lanthanum scandium niobium oxide (La<sub>7</sub>ScNb<sub>24</sub>O<sub>72</sub>) (No. 8); r2SCAN; heat of formation: -3.10 eV per atom
Bi5CuS8 (C2); r²SCAN+rVV10; heat of formation: -0.42 eV per atom
Rb<sub>3</sub>OF (No. 15); r2SCAN; heat of formation: -1.73 eV per atom
CuGeAsTe (R3m); r²SCAN+rVV10; heat of formation: -0.04 eV per atom
wurtzite-derived Zn<sub>3</sub>WN<sub>4</sub>; r²SCANh; heat of formation: -0.42 eV per atom
Cd<sub>5</sub>OS<sub>4</sub> (No. 119); r²SCAN+rVV10; heat of formation: -0.84 eV per atom
CaAl<sub>2</sub>Se<sub>2</sub>S<sub>2</sub> (No. 66); r²SCAN+rVV10; heat of formation: -1.51 eV per atom
perovskite GdScO<sub>3</sub>; r²SCAN+rVV10; heat of formation: -3.87 eV per atom
lanthanum manganese vanadium oxide (LaMn<sub>3</sub>V<sub>4</sub>O<sub>12</sub>) (No. 204); r²SCAN+U; heat of formation: -2.57 eV per atom
Sr2Pd6As (C2/m); r2SCAN; heat of formation: -0.60 eV per atom
LaMoO4 (P21/c); r2SCAN; heat of formation: -2.84 eV per atom
Ba16FeSc7Mo8O48 (Fmmm); r²SCAN+U; heat of formation: -3.05 eV per atom
K2NiF4-type Ca2SiO4 (I4/mmm); r2SCAN; heat of formation: -3.17 eV per atom; vs experiment: Ca2SiO4 (phase not stated): formation enthalpy -538 kcal/mol (298 K)
iron zinc carbide (Fe<sub>3</sub>ZnC) (No. 166); r2SCAN; heat of formation: 0.09 eV per atom
mercury zinc lead antimonide (HgZnPb<sub>2</sub>Sb<sub>4</sub>) (No. 82); r²SCAN+rVV10; heat of formation: 0.07 eV per atom
Zn<sub>2</sub>Si<sub>2</sub>AsP<sub>3</sub> (No. 5); r²SCAN+rVV10; heat of formation: -0.36 eV per atom
cadmium beryllium tin oxide (Cd<sub>7</sub>Be<sub>8</sub>SnO<sub>16</sub>) (No. 82); r²SCANh; heat of formation: -1.97 eV per atom
intermetallic CaNi<sub>5</sub>Zn<sub>7</sub> (No. 44); r2SCAN; heat of formation: -0.25 eV per atom
NaLiCO<sub>3</sub> (No. 189); r2SCAN; heat of formation: -1.94 eV per atom
intermetallic TiW<sub>7</sub> (No. 229); PBEsol; heat of formation: -0.07 eV per atom
yttrium selenide (Y<sub>5</sub>Se<sub>6</sub>) (No. 12); r2SCAN; heat of formation: -2.15 eV per atom
FeIn3Ti2O10 (P21); r²SCAN+U; heat of formation: -2.40 eV per atom
AgAu7 (Fm-3m); r²SCAN+rVV10; heat of formation: -0.03 eV per atom
ReSb<sub>7</sub>As<sub>24</sub>Te<sub>48</sub> (No. 8); r²SCAN+rVV10; heat of formation: 0.00 eV per atom